formula & symmetry & method & result \\
\hline
CrPaO₅ & #5 & hybrid DFT (HSE06) & calculated minimum direct band gap 2.15 eV; calculated band gap with SOC 1.97 eV \\
TaRh₂ & #141 & DFT (r2SCAN) & product of resistivity and electron mean free path along the least favourable axis 30.2 ×10⁻¹⁶ Ω m² \\
La₂Pd₅Pt₅ & #47 & DFT (r2SCAN) & lightness (L*) 82; color coordinate a* 0.00; b* (CIELAB color) 2; CIELAB chroma C* 2 \\
BaNpVO₆ & #149 & r2SCAN+U & total magnetic moment per atom 0.22 μB/atom \\